Simulation summary

With binary-encounter-Bethe (BEB) theory on Hartree-Fock orbitals with an ωB97M-V threshold, we obtain for gaseous NbF4(OtBu) (name: (tert-butoxo)tetrafluoroniobium) (remark: not checked against measurements) an electron-impact total ionization cross section (TICS) at 100 eV of 17.5 Å², an electron-impact total ionization cross section (TICS) at 200 eV of 15.3 Å², an electron-impact total ionization cross section (TICS) at 500 eV of 9.71 Å² and an electron-impact total ionization cross section (TICS) at 1000 eV of 6.08 Å².
Calculations on an O atom (bonded to 3 Hf at 2.01 to 2.12 Å; 2.4 Å from the defect's centre; 3.2 Å into the monoclinic HfO2(001) from the electrode's outer plane) at interstitial H (0.9 Å outside the electrode's outer plane) in a stack of TiN(111)/m-HfO2(001)/TiN(111) stack with PBEsol ΔSCF on r2SCAN geometries (remark: atoms' shifts narrowly missed their lab check; one small model of the interface; the shift's zero is unsure by a few tenths of an eV) yield an oxygen 1s core-electron binding energy relative to its average between 3 and 5.5 Å from the metal in defect-free monoclinic HfO2(001) of -0.19 eV, an initial-state contribution to the O 1s core-level shift relative to the average line 3 to 5.5 Å from the metal in defect-free monoclinic HfO2(001) of -0.18 eV and a final-state (screening) component of the O 1s binding-energy shift with respect to the mean peak position 3–5.5 Å from the metal in monoclinic HfO2(001) without the defect of -0.01 eV.
With PBEsol on HSE06 geometries, we obtain for the Ta_Hf-H_i complex in HfZrO4 (#7) (polar orthorhombic phase, Hf and Zr in alternate (001) planes, charge -1, spin 1/2, about C1 symmetry, nucleus: O with 1 Ta at 2.05 Å, 2 Zr at 2.05 to 2.13 Å and 1 H at 2.28 Å, 2.05 Å from the atom with the most spin) an isotropic part of the ¹⁷O hyperfine tensor of -2.98 MHz, an electron–nuclear dipolar coupling constant T for ¹⁷O (A∥ = A_iso + 2T) of -4.77 MHz, a ¹⁷O CQ of 2.25 MHz and a site spin magnetisation (Voronoi-cell integration) of 0.052 electrons.
With r2SCAN+rVV10, we obtain for TiO2 (anatase, 16 f.u.) with Ti partially replaced by 1 La and 1 Sb (most stable configuration found, fully relaxed cell, P1 symmetry) (remark: not checked against measurements) a lattice constant along the shortest axis of 3.785 Å, an intermediate unit-cell dimension of 3.810 Å, a longest unit-cell edge of 9.966 Å, a volume per f.u. of 35.92 Å3 and a maximum deviation of the atoms from their ideal crystallographic positions of 0.80 Å.
With ωB97X-D3(BJ), we obtain for the activated complex of the gas-phase reaction in which Si2Cl6 silylates SnCl2 to yield Sn(SiCl3)Cl and SiCl4 (on the singlet potential energy surface) a magnitude of ν_imag of 126 cm^-1, a d(Sn–Cl) of the additional bond between the reactants of 2.69 Å, a Mayer bond order of the additional Sn–Cl bond between the two reactants of 0.42 and a q_Hirshfeld (first reactant fragment) of 0.18 e.
With PBE0-D3(BJ)//ωB97X-D3(BJ), we obtain for the gas-phase dissociative electron attachment e⁻ + SbCl3(PMe3) → SbCl2(PMe3) + Cl⁻ (remark: not checked against measurements) a thermochemical threshold Eth(0 K) of -0.18 eV.
Calculations on a Ga atom (bonded to 4 O; 2.86 Å from the defect) at interstitial H (charge -1; as a hydroxyl; nearest metals Ga at 2.3 Å, Zn at 2.5 Å, Ga at 2.7 Å, Zn at 2.8 Å and Ga at 2.9 Å) in amorphous gallium-zinc oxide (2:1 Ga:Zn) with DFT-r2SCAN (remark: not checked against measurements; a learned potential made the glass; metals trap two of the electrons; without the cell's charged background, about 0.2 eV higher per unit of positive charge; with the core hole its sign may differ) yield a Ga 1s XPS binding energy shift (initial-state approximation) referenced to the mean of all Ga sites in the defect-free film of -0.33 eV and a Ga 1s binding energy shift without final-state effects, relative to the same atom in the absence of the defect of -0.11 eV.
With ωB97M-V/SMD//B3LYP-D4, we obtain for the aqueous cleavage of the Ga-P bond of Ga(OH)2(H2O)-PH2 (a cluster model of GaP) by H3PO4 (2 further explicit waters, etchant at 1 mol/L, a path on which the metal first binds the new group) (remark: this method missed its lab check; the change with temperature is unreliable; the metal has fewer neighbors than in many solids, so may react far more easily than its film; the metal may hold too few waters; ωB97M-V's barriers on metals are below measured ones) a largest free energy barrier at 80 °C measured from the reactants or any preceding minimum of 67.2 kJ/mol, a log10 of the Eyring rate constant per bond (s⁻¹) at 80 °C and 1 M etchant of 2.9, a largest free energy barrier at 160 °C measured from the reactants or any preceding minimum of 67.9 kJ/mol and a log10 of the Eyring rate constant per bond (s⁻¹) at 160 °C and 1 M etchant of 4.8.
With DFT-PBEsol, we obtain for perovskite CaTiO3 with 1 Zn for Ca in 8 formula units (stress-free, space group Pm, pseudocubic axes a ≤ b ≤ c) (remark: the same calculation in PBEsol on the r2SCAN+rVV10 structure missed its lab check) an optical relative permittivity parallel to a of 6.19, a high-frequency dielectric constant along b of 6.12 and a clamped-ion dielectric constant in the c direction of 5.71.
With LAK with a full core hole on r2SCAN geometries, we obtain for an O atom (neighbours In at 2.14 Å (which has 6 O), In at 2.18 Å (6 O), In at 2.24 Å (5 O), In at 2.40 Å (5 O)) in In-Ga-Zn oxide (amorphous, 4:1:1 metal atomic ratio) (defect-free cell from quench 7, reconstructed into a lower-energy geometry, 1 eV spectral smearing, energy scale anchored to the experimental peak of ZnO) (remark: such values missed their lab check; a learned potential made the glass) a X-ray absorption onset E_onset at the O K edge (0.25 Mb criterion) of 531.47 eV, an intensity-weighted mean energy of the O K-edge absorption (528–548 eV) of 537.98 eV, a photon energy of the 1st of 2 absorption maxima at the oxygen K edge of 533.4 eV and an energy of the 2nd of 2 peaks in the O K-edge XANES of 538.6 eV.
Calculations on the Zr(C2H5)Br3* → ZrBr3* + C2H5* step on Al-terminated D0₂₃ ZrAl3(110) with optB88-vdW//rev-vdW-DF2 (remark: this method puts whole depositions too far uphill) yield a surface reaction energy ΔE, each adsorbate in its own cell of 0.35 eV.
Calculations on interstitial B in the subsurface of Al/Ru-terminated RuAl(110) (1.3 B atoms/nm², lowest-energy site within 2.15 Å below the surface) with rev-vdW-DF2 yield a maximal displacement magnitude among host atoms of 1.02 Å and a deformation energy E_def of the host lattice of 1.43 eV.
Calculations on interstitial H in non-crystalline In-Sn oxide of metal ratio In:Sn = 9:1 (S6 (153-atom structural model)) with DD-PBE0 + transition-state theory with r2SCAN prefactors (remark: a learned potential made the glass; the activation energy is too high, to judge by measurements on In-Ga-Zn oxides) yield an Ea from an Arrhenius fit of the defect diffusivity over 100–400 °C, charge state +1 of 1.41 eV and a base-10 logarithm of the diffusivity prefactor D0 in cm²/s in the +1 charge state, 100–400 °C of -1.0.
With ωB97M-V/SMD//B3LYP-D4, we obtain for the aqueous cleavage of the Si-H bond of SiH2(CH3)-H (a cluster model of hydrogen-rich SiC or SiCO) by F⁻ (3 additional explicit H₂O, etchant at 1 mol L⁻¹, associative reaction path) (remark: this method missed its lab check) a largest free energy barrier at 25 °C measured from the reactants or any preceding minimum of 108.9 kJ/mol, a log10 of the Eyring rate constant per bond (s⁻¹) at 25 °C and 1 M etchant of -6.3 and a log_10 of the per-bond second-order Eyring rate constant (M⁻¹ s⁻¹) at 25 °C in the dilute limit of -6.3.
With r2SCAN molecular dynamics, we obtain for the recoil ejection of MoN from the surface of surface obtained by adding 3.6 N atoms per nm² to bare Mo(110) (outward-normal kick to the whole MoN group incl. shared ligands, 10 Mo-Mo and 2 N-Mo bonds to the surface, Mo 1.08 Å below the highest atom, 0.84 nm² cell, 0 K, single trajectory at 10.93 eV recoil, departing fragment = kicked atoms plus ligands still attached, minus any that broke away) a Δz of the departing fragment at 13.41 fs of 0.57 Å, a Δz of the departing fragment at 26.56 fs of 1.06 Å, a Δz of the departing fragment at 40.89 fs of 1.52 Å, a Δz of the departing fragment at 59.49 fs of 2.03 Å, a Δz of the departing fragment at 78.94 fs of 2.53 Å and a Δz of the departing fragment at 101.29 fs of 3.03 Å.
Calculations on a Ga atom (bonded to 4 O; 3.79 Å from the defect) at an O vacancy holding one H (charge -1; as H on metal; the missing O was bonded to 2 Ga and 1 Zn; nearest metals Ga at 1.5 Å, Ga at 1.6 Å, Zn at 2.0 Å, Ga at 3.5 Å and Zn at 3.5 Å) in amorphous In-Ga-Zn oxide (In:Ga:Zn = 1:3:2) with HSE06 on r2SCAN geometries (remark: such values missed their lab check; a learned potential made the glass; metals trap two of the electrons, and in HSE06 such forms are almost never as stable as charge +1) yield a NQCC C_Q for Ga-71 of 25.1 MHz.
Calculations on the Ca_Al-Mg_Al complex in wurtzite AlN (charge 0, spin 1, about Cs symmetry, nucleus: Al with 4 N at 1.86 to 1.94 Å, 1.94 Å from the atom with the most spin) with PBEsol on HSE06 geometries (remark: the ground state is unsure) yield a ²⁷Al CQ of 7.48 MHz and a site spin magnetisation (Voronoi-cell integration) of 0.002 electrons.
Calculations on Ti_Ga in zinc-blende GaSb (lowest-energy configuration for each charge state) with DD-r2SCAN (remark: not checked against measurements) yield a charge-state -1 relaxation volume, Fermi level pinned to the valence band edge of 9.0 Å3, an Ω_rel for q = -1 with EF at the conduction-band minimum of -14.3 Å3, a dE_f/dε_∥ ((001) biaxial strain, tension positive, charge state -1, EF = E_VBM) of -36 meV/% and a rate of change of formation energy with axial tensile strain, stress applied along [110] only, charge -1, electron chemical potential at the valence band maximum of -17 meV/%.
Calculations on the dissociation of adsorbed Al(CH3CH(CH2)CH3)3Cl into adsorbed Al(CH3CH(CH2)CH3)3 and adsorbed Cl on Al/Cu-terminated η2-CuAl(001), indexed with b < c < a with optB88-vdW//rev-vdW-DF2 (remark: the same calculation in rev-vdW-DF2 missed its lab check) yield an Ea from the adsorbed reactant of 0.58 eV.
Calculations on the cleavage of the Hf–O bond by HF in water for the HfF3-OHf(OH)3 cluster model of HfO2 (pathway with the entering group first bound to the metal, at 1 M etchant with 3 more explicit waters) with r2SCAN-D4/SMD//B3LYP-D4 (remark: this method missed its lab check; includes the metal's uptake of water; the metal may hold too few waters; forms with a further bridge, which can be much lower, were left out) yield a G(reactant complex) − G(separated reactants) at 25 °C of -105.6 kJ/mol, a ΔG at 25 °C from the separated reactants to the first transition state (Hf–F bond formation with hydrogen transfer) of -77.8 kJ/mol, a G_rel of the intermediate after coordination of a new non-water ligand to the metal and before bond cleavage (25 °C, reference: separated reactants) of -163.5 kJ/mol, a Gibbs free energy of TS2 (Hf–O bond cleavage) relative to the separated reactants at 25 °C of -103.7 kJ/mol and a Gibbs free energy of the product complex relative to the separated reactants at 25 °C of -125.9 kJ/mol.
Calculations on an added boron atom in amorphous W2N (in one cell, at the most stable site, with nearby atoms W 2.14, W 2.19, W 2.20, W 2.29, W 2.29, W 2.37, W 2.49 Å away, without zero-point energy) with DFT-r2SCAN (remark: not checked against measurements; the glass itself settled at a site, which makes this unsure; a most stable site has a host atom moved to another place, and a lower one may have been missed; a learned potential made the glass) yield a solution energy at the most stable site per atom, relative to α-rhombohedral B of -1.40 eV.
With LAK on r2SCAN geometries, we obtain for an O atom (bonded to 4 In; 3.92 Å from the defect) at an O vacancy with one H 2.8 Å away (charge -1; as H on metal; the missing O was bonded to 4 In; the metals nearest to the vacant site are In at 1.8 Å, In at 2.1 Å, In at 2.1 Å, In at 2.6 Å and In at 3.7 Å) in amorphous In2O3 (remark: such values missed their lab check; a learned potential made the glass; it may ionize in a larger cell; metals trap two of the electrons, and in HSE06 such forms are almost never as stable as charge +1) a C_Q(¹⁷O) of 0.83 MHz.
Calculations on an O atom (bonded to 2 Ga and 1 Zn; 2.59 Å from the defect) at interstitial H (charge -1; as H on metal; nearest metals Zn at 1.6 Å, Zn at 1.6 Å, Ga at 2.7 Å, Ga at 3.0 Å and Ga at 3.4 Å) in amorphous gallium-zinc oxide (1:1 Ga:Zn) with DFT-r2SCAN (remark: not checked against measurements; a learned potential made the glass; usually not the lowest form at this charge; includes a lasting rearrangement of the glass; without the cell's charged background, about 0.2 eV higher per unit of positive charge; with the core hole its sign may differ) yield an O 1s XPS binding energy shift (initial-state approximation) referenced to the mean of all O sites in the defect-free film of -0.01 eV and an O 1s binding energy shift without final-state effects, relative to the same atom in the absence of the defect of -0.12 eV.
With PBEsol on r2SCAN geometries, we obtain for Ga_Si in Mo3Si (#223) (chemical potentials bounded by the elemental phases or spontaneous vacancy formation, competing compounds not considered) (remark: not checked against measurements) a Ga impurity formation energy in the Mo-rich limit, referenced to bulk Ga of -0.83 eV and a Ga impurity formation energy in the Si-rich limit, referenced to bulk Ga of 0.65 eV.
Calculations on interstitial F in the subsurface of Si/Ti-terminated Ti5Si3(0001) (2.1 F atoms/nm², lowest-energy site within 2.15 Å below the surface) with RPBE on rescaled rev-vdW-DF2 geometries (remark: the same calculation in rev-vdW-DF2 missed its lab check on pure metals; not fully relaxed) yield a F absorption energy relative to gas-phase HF − ½ H2 (negative = exothermic) of -0.55 eV.
With PBE0-D3(BJ)//ωB97X-D3(BJ), we obtain for the gas-phase formation of SiH2Cl2 and SiH3Cl from SiHCl3 and SiH4 via ligand exchange (remark: not checked against measurements) an enthalpy change from reactants to products at 298 K of 7.7 kJ/mol.
Calculations on a free-standing rutile (P42/mnm) GeO2(110) slab with 4 cation layers (2×1 supercell, 1 × (O adsorbed as peroxide) per 36 Å² cell on each surface) with r2SCAN+rVV10 (remark: not checked against measurements) yield a σ_surf along the 5.75 Å cell vector (tension-positive convention) of 2.37 N/m, a diagonal component of the surface stress tensor perpendicular to the 5.75 Å lattice vector (tension taken as positive) of 2.96 N/m and an abs. shear surface stress (along the 5.75 Å cell axis) of 0.00 N/m.
Calculations on oxygen vacancy (V_O) in amorphous indium gallium zinc oxide with In:Ga:Zn = 1:1:2 (S4 (162-atom structural model)) with DD-PBE0 + transition-state theory with r2SCAN prefactors (remark: a learned potential made the glass; not checked against measurements; corrected for the glass's own relaxation) yield an Ea from an Arrhenius fit of the defect diffusivity over 100–400 °C, charge state +2 of 1.18 eV and a base-10 logarithm of the diffusivity prefactor D0 in cm²/s in the +2 charge state, 100–400 °C of -2.1.
Calculations on a 5-atom Mo cluster on bare IrO2(110) (lowest form found, unreacted with the surface) with RPBE (remark: the same calculation in r2SCAN+rVV10 missed its lab check; may include a change of the surface itself; rests on an intact structure that is metastable against reacting with the surface; the thin slab distorts) yield an average adatom–adatom binding energy per atom of the cluster, isolated-adatom reference (positive = attractive) of 0.51 eV and a single-atom removal energy, referenced to an isolated adatom on the surface of 0.49 eV.
Calculations on a single W adatom at a close-packed step on the Rh(100) surface with transition-state theory on RPBE with PBEsol's prefactor (remark: the same calculation in r2SCAN+rVV10 missed its lab check on barriers; the adatom is metastable, as it's lower once it enters or rearranges the surface) yield a single-path rate of adatom descent at the step via the hopping mechanism at 25 °C of 5.2e-22 s⁻¹, a single-path rate of adatom descent at the step via the hopping mechanism at 100 °C of 3e-15 s⁻¹, a single-path rate of adatom descent at the step via the hopping mechanism at 250 °C of 1.6e-07 s⁻¹ and a single-path rate of adatom descent at the step via the hopping mechanism at 400 °C of 0.0030 s⁻¹.
With ωB97M-V//r2SCAN+rVV10, we obtain for GeH4 on GaN(0001) terminated by a 3:1 mix of NH2 and NH3 on the top Ga atoms (adsorbed without dissociation, 0.95/nm²) (remark: not checked against measurements; the slab has an unscreened polarization field) an E_ads (negative for stable adsorption) of -0.24 eV.
With transition-state theory on rev-vdW-DF2, we obtain for an isolated Sb adatom on clean β-Mo2N(001) (remark: the same calculation in r2SCAN+rVV10 missed its lab check on barriers) a hop frequency per pathway in the easiest direction at 25 °C of 1.2e-16 s⁻¹, a hop frequency per pathway in the easiest direction at 100 °C of 6.5e-11 s⁻¹, a hop frequency per pathway in the easiest direction at 250 °C of 0.00022 s⁻¹ and a hop frequency per pathway in the easiest direction at 400 °C of 0.95 s⁻¹.